At the r2SCAN+D4 level, a neutral native Li interstitial (Li$_\text{i}$) in ordered Na$_{0.5}$Li$_{0.5}$Ga$_{4}$ (#12) (30-atom cell) shows a density of states within about 0.4 eV of the Fermi energy of 0.176 states/eV per atom.
At the DFT (PBE) level, a substitutional Mg impurity at the Na site (MgNa) in Na$_{2}$Ti$_{2}$Sb$_{2}$O (#139) (25% Mg) shows a density of states within about 0.4 eV of the Fermi energy of 0.500 states/eV per atom.
At the DFT (r2SCAN) level, a neutral Pt antisite on the Si site (PtSi) (next to 7 Pd and 2 Pt) in PtPd$_{5}$Si$_{3}$ (#38) (36-atom cell) shows a density of states within about 0.4 eV of the Fermi energy of 0.337 states/eV per atom.
According to DFT (PBE), Sb substituting for Te (site 1 of 4) in WMoTe4 (P21/m) (6.25% Sb) has a density of states within about 0.4 eV of the Fermi energy of 0.321 states/eV per atom.
At the DFT (PBEsol) level, a substitutional Ge impurity at the Sb site (GeSb) in InAlAsSb (#156) (1 in 9) shows a density of states within about 0.4 eV of the Fermi energy of 0.106 states/eV per atom.
According to DFT-LDA, ordered Ta$_{0.5}$Nb$_{0.5}$ (#166) has a density of states within about 0.4 eV of the Fermi energy of 1.302 states/eV per atom.
According to DFT (PBE), ordered HfTe$_{0.5}$Se$_{1.5}$ (#164) has a density of states within about 0.4 eV of the Fermi energy of 0.157 states/eV per atom.
At the revTPSS level, Ni3Sn (P63/mmc) shows a density of states within about 0.4 eV of the Fermi energy of 0.736 states/eV per atom.